DFT results

Crystal & Space group & Case & Functional & Remark & Result \\
\hline
gaseous NbBr5 & - & name: niobium pentabromide & ωB97M-V//ωB97X-D3(BJ) & - & change in the cation's energy on relaxing from the neutral's geometry (the cation is rearranged) -1.02 eV; change in the anion's energy on relaxing from the neutral's geometry -0.29 eV \\
ScIr3Si7 & R-3c & r2SCAN structure & HSE06 + Boltzmann transport with a constant mean free path & the same calculation in r2SCAN missed its lab check; its Fermi surface is small, so slight doping could change this greatly; the mean Hall coefficient's sign depends on the scattering that is assumed & ordinary weak-field Hall coefficient at 295 K (negative if electron-like) (field along a) 821 ×10⁻¹⁰ m³/C; ordinary weak-field Hall coefficient at 295 K (negative if electron-like) (field along c) -1110 ×10⁻¹⁰ m³/C; ordinary weak-field Hall coefficient at 295 K (negative if electron-like) (averaged over directions) 176 ×10⁻¹⁰ m³/C \\
a-InGaZnO (In:Ga:Zn = 2:2:1) & - & O atom (bonded to 1 In and 2 Ga at 1.85 to 2.15 Å), melt-quench model no. 7, without defects & r2SCAN with semicore states & such values missed their lab check; a learned potential made the glass & quadrupole coupling C_Q of ¹⁷O 5.20 MHz \\
amorphous InGaZnO4 & - & O atom (bonded to 2 Ga and 1 Zn; 3.91 Å from the defect) at interstitial H (charge -1; as H on metal; nearest metals In at 1.9 Å, In at 2.0 Å, Zn at 3.3 Å, Zn at 3.3 Å and Ga at 3.3 Å) & r²SCAN & not checked against measurements; a learned potential made the glass; usually not the lowest form at this charge; without the cell's charged background, about 0.2 eV higher per unit of positive charge; with the core hole its sign may differ & initial-state O 1s binding-energy shift (relative to its element's mean in the defect-free film) 0.46 eV; initial-state O 1s binding-energy shift (relative to the same atom without the defect) -0.05 eV \\
hexagonal WRh3 & P6_3/mmc, hexagonal & - & r2SCAN + Boltzmann transport with electron-phonon scattering & this method missed its lab check & phonon-limited resistivity at 295 K (along a) 22.8 μΩ cm; phonon-limited resistivity at 295 K (along c) 18.8 μΩ cm; phonon-limited resistivity at 295 K (from the conductivity's mean over directions) 21.3 μΩ cm; electron mean free path at 295 K, as ρλ over the phonon-limited resistivity 4.84 nm \\
gas-phase dissociation AlMe2Br⁻ → AlMe2⁻ + Br & - & - & ωB97M-V//ωB97X-D3(BJ) & not checked against measurements & dissociation energy at 0 K 3.98 eV \\
a-InGaZnO (In:Ga:Zn = 4:2:3) & - & Zn atom (bonded to 4 O; 3.29 Å from the defect) at an O vacancy holding one H (charge -1; as H on metal; the missing O was bonded to 1 In, 1 Ga and 1 Zn; nearest metals Ga at 1.4 Å, In at 1.8 Å, Zn at 2.2 Å, In at 3.2 Å and Zn at 3.3 Å) & LAK on r2SCAN geometries & such values missed their lab check; a learned potential made the glass; it may ionize in a larger cell; metals trap two of the electrons, and in HSE06 such forms are almost never as stable as charge +1 & quadrupole coupling C_Q of ⁶⁷Zn -22.2 MHz \\
(011) surface of non-polar orthorhombic (Pbcn) ZrO2 & - & with water at a chemical potential of -1.0 eV from a free molecule's energy at 0 K, lowest termination found & r2SCAN+rVV10 & this method missed its lab check; the Pbcn crystal isn't quite a minimum & surface energy 1.11 J/m² \\
Lu-doped wurtzite GaN with Lu on 8.33% of cation sites & - & (0001)-oriented film at -2% epitaxial strain, biaxial, one Ga44Lu4N48 special quasirandom structure, uniform switching through the hexagonal layered (h-BN-type) phase & r2SCAN+rVV10 & - & mean travel of the anions relative to the cations 1.342 Å; effective charge of an anion over its travel -2.91 e \\
aqueous-phase conversion of [ScF5(H2O)]²⁻ to [ScF6]³⁻ by uptake of F⁻ and loss of H2O & - & - & LC-ωPBE-D3(BJ)/SMD//B3LYP-D4 with no outer waters & the same calculation in ωB97M-V/SMD missed its lab check; the method's mean absolute error on like measurements is 8.8 log units & log10 of the binding constant at 25 °C 7.0 \\
gaseous iPr⁺ & - & singlet, cation of: isopropyl radical & ωB97X-D3(BJ) & - & shortest C-H bond length 1.089 Å; longest C-H bond length 1.117 Å; C-C bond length 1.437 Å \\
P-for-B substitution in a suspended h-BN monolayer & - & - & HSE06 & such values missed their lab check & transition level above valence band (+1/0) 0.52 eV; transition level relative to the vacuum level (+1/0) -6.04 eV \\